formula & space group & method & absorption of a small sphere in water (400 to 700 nm) [μm²/μm³] & absorption of a small sphere in water (700 to 1350 nm) [μm²/μm³] \\
\hline
Zr₇Zn & P4/mmm, #123 & r²SCAN & 15 & 3.5 \\
YRhGa₆ & P4/mmm, #123 & r²SCAN & 13 & 5.0 \\
Ca₂RuGe₂ & C2/m, #12 & r²SCAN & 17 & 7.1 \\
Y₂RuIrGa₄ & Amm2, #38 & r²SCAN & 19 & 6.1 \\